Simulation summary

## excess chlorine atom in a-W4N, in one cell, at the most stable site, with nearby atoms W 2.38, W 2.38, W 2.55, W 2.57, N 2.64, N 2.68, N 2.69, N 2.70 Å away
r2SCAN results
remark: a learned potential made the glass
vibration frequency of the softest of the three chlorine modes in a static host: 261 cm⁻¹
second-highest of the three vibrational frequencies of Cl in the frozen host: 327 cm⁻¹
Cl vibrational frequency (frozen host, highest of three modes): 352 cm⁻¹

## transition state for Cl penetration into the Si-terminated TaSi2(10-12) surface, 1.0 Cl atoms/nm², between its most stable site up to 2.15 Å deep and that 2.15 to 4.3 Å deep
rev-vdW-DF2 results
remark: rough, as the saddle is mainly a motion of other atoms; the saddle leads to a state with a displaced host atom
Cl local-mode frequency, lower of two normal to the migration path, host frozen: 250 cm⁻¹
larger of the two chlorine normal-mode frequencies transverse to the reaction path with the host immobilized: 448 cm⁻¹

## excess chlorine atom in a-Ta75Si25, in one cell, at the highest saddle of the easiest endless path, with nearby atoms Si 2.34, Ta 2.37, Ta 2.38, Ta 2.40, Ta 2.80 Å away
r2SCAN results
remark: a learned potential made the glass; no mode is imaginary here, as the unstable one also moves the host
vibration frequency of the softest of the three chlorine modes in a static host: 138 cm⁻¹
second-highest of the three vibrational frequencies of Cl in the frozen host: 295 cm⁻¹
Cl vibrational frequency (frozen host, highest of three modes): 336 cm⁻¹

## an extra Cl atom in amorphous Ta50Si20N30, in one cell, at the highest saddle of the easiest endless path, with nearby atoms Ta 2.50, Si 2.54, Ta 2.54, N 2.56, Si 2.60, Ta 2.62, N 2.65 Å away
r2SCAN results
remark: a learned potential made the glass; no mode is imaginary here, as the unstable one also moves the host
vibration frequency of the softest of the three chlorine modes in a static host: 226 cm⁻¹
second-highest of the three vibrational frequencies of Cl in the frozen host: 243 cm⁻¹
Cl vibrational frequency (frozen host, highest of three modes): 306 cm⁻¹